Al substituting for Cu at the metastable form of the coincidence interface of Al-terminated θ-CuAl2(001) with Ta-terminated WC-type TaN(0001), one antisite atom per 1.08 nm², 3:15 coincidence of surface cells, 15° rotation, TaN strained by 0.1% and -3.7% by r2SCAN meta-GGA (remark: not checked against measurements; an idealized interface, with no sites tried inside the TaN; the clean interface may be only metastable; the fracture surfaces are metastable; a lower, rearranged form on a fracture surface isn't counted; the host has moments that may be an artifact; the conductor would break within itself first) -> free-surface segregation energy from a substitutional site in bulk CuAl2 (negative if bound) (antisite atom on the TaN fracture surface) -1.21 eV